Simulation summary

[PET-OMat-S (machine-learned potential)] InNiSn in F-43m, Cu substituting for Ni, 1 in 8: substitutional energy = 0.50 eV
[r2SCAN+SOC] Sc8Bi3AsTe4 in R-3m, no. 166, Cl_Te (site 1 of 2), on 1 of 8 sublattice sites (remark: doubtful: it includes the strain energy of another functional's geometry): substitutional energy = -0.09 eV
[PBEsol] Rb7Au5O2 in Immm, N substituting for O, 1 in 4: substitutional energy = 4.27 eV
[PBEsol] full-Heusler Co2FeAl, Ge_Al, on 1 of 8 sublattice sites: substitutional energy = 0.42 eV
[HSE06] ScInGaN3 (scandium indium gallium nitride) in P3m1, no. 156, Zr_Sc (site 2 of 2), on 1 of 6 sublattice sites (remark: doubtful: it includes the strain energy of another functional's geometry): substitutional energy = 1.19 eV
[LDA] TiFeP in P-62m, S substituting for P (next to 3 Fe and 6 Ti), 1 in 9 (remark: doubtful: it includes the strain energy of another functional's geometry): substitutional energy = 0.13 eV
[r²SCAN] intermetallic TiNb2 in I4/mmm, no. 139, Zr_Ti, on 1 of 9 sublattice sites: substitutional energy = 0.10 eV
[BEEF-vdW] beta-lithium orthotantalate in C2/c, no. 15, Pt_Li (site 3 of 3), on 1 of 12 sublattice sites (remark: doubtful: it includes the strain energy of another functional's geometry): substitutional energy = 6.72 eV
[HSE06+D3(BJ)] 4H-niobium diselenide, Al_Nb (site 3 of 3), on 1 of 12 sublattice sites: substitutional energy = 2.47 eV
[r²SCAN] sodium hexatitanate (Na2Ti6O13) in C2/m, no. 12, Pb_Na, on 1 of 4 sublattice sites: substitutional energy = 2.49 eV
[r²SCAN] ZrTiNi2Ge4 in P4mm, Bi substituting for Ge (site 1 of 3), 1 in 16: substitutional energy = 1.56 eV
[SevenNet-l3i5 (machine-learned potential)] MgZnSnO4 (magnesium zinc tin oxide) in Cm, no. 8, F_O (site 5 of 6), on 1 of 16 sublattice sites: substitutional energy = -0.40 eV
[TM] Co2ZrSi2 in I4/mmm, W substituting for Zr, 1 in 5: substitutional energy = 3.26 eV
[MACE-MPA-0 (machine-learned potential)] MnCo4Ge6 in I-42m, Sn substituting for Ge (4-fold site), 1 in 18: substitutional energy = 0.58 eV
[PBEsol] intermetallic FePt5 in P-62m, no. 189, Ni_Fe, on 1 of 6 sublattice sites: substitutional energy = 0.71 eV
[HSE06] intermetallic FeAl6 in Cmcm, no. 63, Ni_Fe, on 1 of 4 sublattice sites: substitutional energy = -0.86 eV
[r²SCAN] intermetallic MgSc3Pt2 in Pmc21, no. 26, Hf_Sc (site 1 of 3), on 1 of 12 sublattice sites: substitutional energy = 0.38 eV
[r²SCAN] CsRbTeSe in P3m1, no. 156, As_Te, on 1 of 9 sublattice sites: substitutional energy = 1.65 eV
[SevenNet-0+D3(BJ) (machine-learned potential)] Rb2K2HgP2 (rubidium potassium mercury phosphide) in R-3m, no. 166, S_P, on 1 of 8 sublattice sites: substitutional energy = -1.84 eV
[HSE06] tetragonal copper cadmium germanium selenide, Hg_Cd, on 1 of 5 sublattice sites (remark: doubtful: it includes the strain energy of another functional's geometry): substitutional energy = 0.86 eV
[LDA] Hf2Ti2CN3 in P4/mmm, no. 123, B_C, on 1 of 4 sublattice sites (remark: doubtful: it includes the strain energy of another functional's geometry): substitutional energy = 0.63 eV
[AM05] Ni2GaO4 in I41/amd, Pt substituting for Ni, 1 in 8 (remark: doubtful: it includes the strain energy of another functional's geometry): substitutional energy = 1.21 eV
[MACE-MPA-0 (machine-learned potential)] melilite-type Ba2MgGe2O7, S_O (next to 1 Ge), on 1 of 14 sublattice sites: substitutional energy = 2.68 eV
[PBEsol] intermetallic CaMg6Cu6 in C2/m, no. 12, Fe_Cu (site 2 of 2), on 1 of 12 sublattice sites: substitutional energy = 0.88 eV
[r²SCAN] Ba3W2O9 (barium tungsten oxide) in R-3m, no. 166, Ca_Ba (site 1 of 2), on 1 of 12 sublattice sites: substitutional energy = 0.51 eV
[PET-OMat-S (machine-learned potential)] PdSnSe3 (palladium tin selenide), Bi_Se (next to 3 Pd) in a sheet, on 1 of 12 sublattice sites: substitutional energy = 0.33 eV
[r²SCAN] intermetallic La3Pd4 in R-3, no. 148, Ba_La, on 1 of 12 sublattice sites: substitutional energy = 0.89 eV
[r²SCAN] intermetallic Nb6PtAg in Pm-3, no. 200, Ni_Pt, on 1 of 4 sublattice sites: substitutional energy = 1.72 eV
[SOGGA] Hf2ZrSeTe5 in P3m1, no. 156, Ta_Hf (next to 6 Te), on 1 of 8 sublattice sites (remark: doubtful: it includes the strain energy of another functional's geometry): substitutional energy = 1.44 eV
[PBEsol] intermetallic Zr6AuSn in Pm-3, no. 200, Ga_Sn, on 1 of 4 sublattice sites: substitutional energy = 0.29 eV
[PBEsol] InBiO4 (indium bismuth oxide) in P2/c, no. 13, N_O (next to 2 Bi and 1 In), on 1 of 16 sublattice sites: substitutional energy = 4.32 eV
[PET-OMat-S (machine-learned potential)] tantalum tetratelluride (TaTe4) in C2/c, no. 15, Mn_Ta, on 1 of 6 sublattice sites: substitutional energy = 1.45 eV